DFT results

r2SCAN gives hexagonal Al₃Sb₃Ti₁₀ (P6̄2m, No. 189) a shear modulus of elasticity of 61 GPa and a Young's modulus of 158 GPa.